Computed values

P6/mmm BaAg5(11-21) on P21/m HfSe3(10-1) by r²SCAN+rVV10 (remark: this method failed a lab check: work of separation) → work of separation 1.23 J/m²
Fm-3m Rh(110) on Fm-3m CaF2(110) by r²SCAN+rVV10 → shortest distance across 2.25 Å, interface dipole 1.64 eV
A-type Nd2O3(0001) with a fcc Al(111) overlayer by r²SCAN+rVV10 with HSE06 band edges (remark: this method failed a lab check: a barrier's change between two metals on one substrate; 4f levels left out) → electron barrier 1.62 eV, hole barrier 3.65 eV
film of cubic TiN(100) on rutile RuO2(100) by r²SCAN+rVV10 → work of separation 2.98 J/m², shortest distance across 1.82 Å, contact potential -2.86 eV
CuAu(101)/InTaO4(−111) (wolframite structure) stack by r²SCAN+rVV10 (remark: this method failed a lab check: a work of adhesion's change between two substrates) → work of separation 0.990 J/m², work of adhesion (at most twice the metal's surface energy) 0.989 J/m², contact angle 107 degrees
film of hexagonal NbN(10-10) on cubic HfRu(100) by r²SCAN+rVV10 → work of separation 4.09 J/m², shortest distance across 2.12 Å, contact potential 1.26 eV
Pb(111)/SnO2(100) (rutile structure) stack by r²SCAN+rVV10 → spacing 2.30 Å
Y6C3Se2 (C2/m, #12) by DFT-r2SCAN → bulk modulus 86 GPa
film of hexagonal Na3Sb(10-10) on perovskite YScO3(110) by r²SCAN+rVV10 → work of separation 1.16 J/m², shortest distance across 2.21 Å, interface dipole 0.0325 eV
Ga(010)/Li3PO4(110) (lithiophosphate structure) stack by r²SCAN+rVV10 with HSE06 band edges → electron barrier 4.85 eV
film of cubic Ca(110) on cubic Ca3SnO(110) by r²SCAN+rVV10 → shortest distance across 2.31 Å, interface dipole 1.16 eV
film of loellingite FeAs2(010) on orthorhombic Ba3P4(010), lattice match 3 by r²SCAN+rVV10 → work of separation 0.980 J/m², shortest distance across 2.31 Å, interface dipole 2.36 eV